{"formula": "AlVO4", "sg": "F-43m", "xc": "hybrid DFT (HSE06)", "remark": "without LO-TO splitting", "highest-frequency Γ mode without LO–TO splitting [cm⁻¹]": 1079}
{"formula": "MgTa2C", "sg": "P6_3/mmc, no. 194", "xc": "MACE-MPA-0 (machine-learned potential)", "VRH shear modulus G [GPa]": 58.03, "Hill Young's modulus EH [GPa]": 152.5, "elastic stiffness constant C11 [GPa]": 256.2, "elastic stiffness constant C12 [GPa]": 120.4, "elastic stiffness constant C13 [GPa]": 78.10, "elastic stiffness constant C33 [GPa]": 190.5}
{"formula": "In3Al5P6Bi2", "sg": "R3m", "xc": "DFT (r2SCAN)", "V/N [A^3/atom]": 25}
{"formula": "LiAg", "sg": "Fd-3m, no. 227", "xc": "DFT (PBEsol)", "resistivity ρ at 300 K [μΩ cm]": 8}
{"formula": "Ni4SnSiO8", "sg": "F-43m, no. 216", "xc": "DFT (r2SCAN)", "formation energy per atom [eV per atom]": -1.7}
{"formula": "half-Heusler TiIrSb", "sg": "F-43m, no. 216", "xc": "AM05", "V/N [A^3/atom]": 19}
{"formula": "CdAgCu", "sg": "I4mm, no. 107", "xc": "DFT (r2SCAN)", "ρ [g/cm³]": 9.683, "nearest-neighbor distance averaged over all atoms [Å]": 2.691, "a-axis lattice constant [Å]": 3.171, "cell length c [Å]": 9.681, "⟨dNN⟩ (Cd site, 12-fold coordination) [Å]": 2.918}
{"formula": "CaZnPH", "sg": "R-3m, no. 166", "xc": "DFT (LDA)", "harmonic average of the effective mass of holes over crystal directions [m0]": 0.249}
{"formula": "Y3PtZn3Si2", "sg": "P-62m, no. 189", "xc": "PET-OMat-S (machine-learned potential)", "formation energy per atom [eV per atom]": -0.8}
{"formula": "LiHfPtAl", "sg": "F-43m, no. 216", "case": "cell parameters taken from LiHfPtIn", "xc": "GW (G₀W₀@HSE06)", "calculated energy band gap [eV]": 1.7}
{"formula": "Rh2Al3", "sg": "I4/mmm", "xc": "DFT (PBEsol)", "V/N [A^3/atom]": 14}
{"formula": "PtCuGa2", "sg": "I-4m2, no. 119", "xc": "SCAN+rVV10", "formation energy per atom [eV per atom]": -0.4}
{"formula": "Nb2Se5", "sg": "C2/c, no. 15", "xc": "hybrid DFT (HSE06)", "calculated energy band gap [eV]": 0.3}
{"formula": "Y2AuIn", "sg": "P4/mmm, no. 123", "xc": "DFT (PBEsol)", "remark": "without LO-TO splitting", "highest-frequency Γ mode without LO–TO splitting [cm⁻¹]": 158}
{"formula": "In2Ga2STe3", "sg": "P3m1, no. 156", "xc": "DFT (LDA)", "lowest optical phonon frequency at Γ (imaginary shown as negative) [cm⁻¹]": 18.41}
{"formula": "Sr2SCl2", "sg": "R-3m, no. 166", "xc": "r2SCAN+D3(BJ)", "formation energy per atom [eV per atom]": -2.7}
{"formula": "Mg3ZnO4", "sg": "Cmmm, no. 65", "case": "-2% equibiaxial strain in (001)", "xc": "SCAN+rVV10", "V/N [A^3/atom]": 9}
{"formula": "Sn2Cd2Se3Te", "sg": "Pm, no. 6", "xc": "SevenNet-l3i5 (machine-learned potential)", "remark": "doubtful: it relaxed to a cell whose proportions differ from the given one's by over 8%", "formation energy per atom [eV per atom]": -0.4}
{"formula": "CaMg5Se6", "sg": "C2/m, no. 12", "xc": "DFT (PBEsol)", "calculated min. direct gap [eV]": 2.392}
{"formula": "Au2HgGeS2Te2", "sg": "C2, no. 5", "xc": "optPBE-vdW", "V/N [A^3/atom]": 30}
{"formula": "CV2", "sg": "P-3m1, no. 164", "xc": "DFT (r2SCAN)", "ρ0 × λ (∥ c) [10⁻¹⁶ Ω m²]": 20.02}
{"formula": "Cd5SSe3Te", "sg": "Imm2", "xc": "Stillinger-Weber (force field)", "V/N [A^3/atom]": 28}
{"formula": "AlB2-type ZrB2", "sg": "P6/mmm", "xc": "DFT (r2SCAN)", "a-axis lattice constant [Å]": 3.167, "cell length c [Å]": 3.552, "ρ [g/cm³]": 6.073, "nearest-neighbor distance averaged over all atoms [Å]": 2.069, "minimum first-shell distance around B [Å]": 1.828, "d_max from B to its first coordination shell [Å]": 1.828, "observed": "a = 3.169, c = 3.531 Å (C32 (AlB2 type)), density = 6.1 g/cm³ (pore-free)"}
{"formula": "Sr4Pd4SbAs3", "sg": "Imm2, no. 44", "xc": "hybrid DFT (HSE06)", "remark": "doubtful", "electronic DOS in a window of about ±0.4 eV centered on the Fermi energy [states/eV per atom]": 0.390}